Formula  System  Functional  Remark  Result
vitreous ZnSnO3  reaction Zn-O + H2 → Zn-H + H-O of one molecule with one Zn-O bond, at one 2 Å bond of the attacked ZnO4 unit, selected for low transition-state energy, the leaving O bound to 1 Zn and 2 Sn at 102° and 117° from the bond  r2SCAN+rVV10  a learned potential made the glass; other bonds change too; reducing the cations instead may be far more favourable  zero-point energy correction to the transition-state energy relative to the free gas and the empty glass 0.10 eV; change in zero-point energy on reaction (from the free molecule and the empty glass) 0.20 eV
AlN(0001) with co-adsorbed H on surrounding sites  reaction AlCH3(g) + NH2* → NH(AlH(CH3))* (insertion in a surface bond) at a surface Al atom, 75% H coverage of the top-layer atoms, H bonded to a neighbouring Al, lateral cell area 1.00 nm²  r2SCAN+rVV10  the surface rearranged as it relaxed  zero-point correction to ETS, with the separated reactants as the zero of energy -0.07 eV; zero-point energy correction to the reaction energy from the separated reactants to the product 0.00 eV
hydroxylated β-Ga2O3(010) with 5.8 terminal and 5.8 bridging OH/nm²  reaction O-H* + In(NMe2)3 → O-In(NMe2)2* + HNMe2 (first ligand exchange), lateral cell area of 1.37 nm²  r2SCAN+rVV10  -  zero-point correction to ETS, with the separated reactants as the zero of energy -0.06 eV; zero-point vibrational energy (ZPVE) correction to the reaction energy between separated reactants and separated products 0.02 eV
α-cristobalite SiO2(101) surface with a single-silanol density of 4.9 nm⁻²  reaction O-H* + Cr(acac)3 → O-Cr(acac)2* + Hacac (first ligand exchange), lateral cell area of 1.63 nm²  r2SCAN+rVV10  a structure isn't fully relaxed; the saddle may be that of another motion  zero-point correction to ETS, with the separated reactants as the zero of energy -0.02 eV